When gaseous MoO(acac)2 (name: bis(acetylacetonato)oxomolybdenum) is calculated with G0W0@ωB97X-D3(BJ)//ωB97X-D3(BJ) (remark: not checked against measurements), the binding energy of occupied level 31, counted from the highest, with levels of like energy grouped is 26.7 eV and the binding energy of occupied level 32, counted from the highest, with levels of like energy grouped is 31.4 eV. When the V_O + 2H defect close to the HfO$_{2}$/GaN(0001) interface (0.8 Å deep in a-HfO$_{2}$ on Ga-face GaN (0001), interface 1) is calculated with DFT-HSE06 (remark: one site in one model; one charge is only metastable; the passivant doesn't stay bonded at the defect; this method missed its lab check), the (+2/+1) charge transition level above the VBM of GaN is 4.64 eV. When one N2 molecule in glassy Y$_{2}$Si$_{2}$O$_{7}$ (at one cell's bottleneck, in a ring of 4 Y, 2 Si and 6 O atoms, centred 1.15 Å from the nearest atom of the undisturbed glass, closest contact N to O 2.32 Å, at the transition state) is calculated with r2SCAN+rVV10 (remark: a learned potential made the glass; bonds of the glass change; a lower path may be missing), the net charge of the molecule from Bader analysis is -0.10 e, the bond length of the molecule is 1.117 Å, the largest single-atom displacement of the glass network is 1.65 Å and the deformation energy of the glass is 1.75 eV. When WOF$_{4}$ + HF → W(OH)F$_{5}$ (addition, gas phase) is calculated with ωB97M-V//ωB97X-D3(BJ) (ωB97X-V for some structures) (remark: not checked against measurements), the H(TS) − H(separated reactants) at 298 K on the singlet (S = 0) surface is 59.0 kJ/mol. When a Ga atom (bonded to 4 O at 1.80 to 1.92 Å) in amorphous Ga-Zn oxide (Ga:Zn = 2:1) (defect-free, quenched sample 8) is calculated with HSE06 on r2SCAN geometries (remark: such values missed their lab check; a learned potential made the glass), the ⁷¹Ga quadrupole coupling constant (C_Q) is 30.4 MHz. When the aqueous cleavage of the Si-Si bond of SiH(OSiH3)2-SiH3 (a cluster model of silicon's native oxide) by F⁻ with NH4⁺ (microsolvated by 3 additional H2O, c(preassociated etchant) = 1 mol/L, associative path) is calculated with ωB97M-V/C-PCM//B3LYP-D4 (remark: this method missed its lab check), the relative Gibbs energy of the post-reaction complex (25 °C, separated reactants as zero) is -94.7 kJ/mol. We ran harmonic transition-state theory on RPBE//rev-vdW-DF2 on SiCl$_{4}$* → SiCl$_{3}$* + Cl* on Si-terminated PtSi(011) (b < a < c) with 10.1 Pt nm⁻² preadsorbed (simulation cell of 1.58 nm² in the surface plane) (remark: the surface itself rearranges; an adsorbed state may be short-lived) and found that its log10 of the reverse reaction rate per site in s⁻¹ at unit coverages and 300 °C is -1.9. We ran rev-vdW-DF2 on the band of the twist of CH2 bonded to two C (mixed with the rock of CH3 bonded to C; bend of CH bonded to two C and Ru; one mode per cell) at the reacting site before the step O-H* + O-Ru(EtCp)* → (O)2Ru* + EtCpH (earlier: Ru(EtCp)(dmpd) binds at O-H and loses dmpd as Hdmpd; dmpd = 2,4-dimethylpentadienyl) on amorphous SiO$_{2}$ with a surface OH density of 4.1 nm⁻² (lateral cell size 1.5 nm²) (remark: such values missed their lab check in r2SCAN+rVV10; one small patch, and a learned potential made the glass) and found that its wave number (harmonic) is 1247 1/cm. We ran DFT-r2SCAN on Tc on Al's site in wurtzite AlN in P63mc (net spin 4 μB at charge 0 and 5 μB at charge -1, in a metastable form at charge 0) (remark: this method missed its lab check) and found that its (0/-1) defect level above the top of the valence band is 3.09 eV and its (0/-1) defect level below the bottom of the conduction band is 1.82 eV. We ran DFT-r2SCAN on an O atom (bonded to 3 Ga; 3.14 Å from the defect) at interstitial H (charge +1; as a hydroxyl; nearest metals Ga at 2.5 Å, In at 2.6 Å, Ga at 2.7 Å, Ga at 2.8 Å and In at 3.2 Å) in a-InGaO (In:Ga = 1:2) (remark: not checked against measurements; a learned potential made the glass; without the cell's charged background, about 0.2 eV higher per unit of positive charge; with the core hole its sign may differ) and found that its initial-state O 1s core-level binding energy shift relative to the O average in the defect-free film is -0.05 eV and its initial-state O 1s core-level shift (CLS) from the same atom's binding energy in the pristine structure is 0.11 eV. When gaseous Al(NEt2)3 (name: tris(diethylamido)aluminium) is calculated with G0W0@ωB97X-D3(BJ)//ωB97X-D3(BJ) (remark: not checked against measurements), the binding energy of occupied level 2, counted from the highest, with levels of like energy grouped is 8.3 eV, the binding energy of occupied level 3, counted from the highest, with levels of like energy grouped is 11.0 eV, the binding energy of occupied level 4, counted from the highest, with levels of like energy grouped is 11.8 eV, the binding energy of occupied level 5, counted from the highest, with levels of like energy grouped is 12.2 eV, the binding energy of occupied level 6, counted from the highest, with levels of like energy grouped is 12.5 eV and the binding energy of occupied level 7, counted from the highest, with levels of like energy grouped is 12.9 eV. When one O atom on unsupported pristine monolayer WSe$_{2}$ in the 1H phase is calculated with HSE06-D3(BJ) on r2SCAN+rVV10 geometries (remark: r2SCAN+rVV10 missed the one such barrier measured; a lower site may be missing; the highest hop lies on one face, not in the crossing; partly strain, at r2SCAN+rVV10's lattice constant), the activation energy for passage through the sheet from the lowest-energy site is 2.27 eV.